Simulation summary

cubic cobalt monosilicide (CoSi) (space group P213), Br interstitial (Br_i), lowest-energy site, Br coordinated by 3 Co and 3 Si, host Co atoms pushed off their lattice sites, referenced to Br2 gas
functional: r2SCAN
remark: not checked against measurements; the small cell strains the interstitial, raising its energy
solution energy (without zero-point energy): 11.12 eV
solution energy (with zero-point energy): 11.15 eV

SiO2 on 4H-SiC(1-100), O atom (bonded to 2 Si at 1.60 to 1.61 Å with an angle of 148°; 4.8 Å from the defect's centre; 2.5 Å into the amorphous SiO2 from the interface) at an O vacancy (charge 0; 5.4 Å into the amorphous SiO2 from the interface) in a stack
functional: r2SCAN ΔSCF on HSE06 geometries
remark: atoms' shifts narrowly missed their lab check; one small model of the interface
core-level O 1s binding-energy shift (relative to the same atom without the defect): -0.06 eV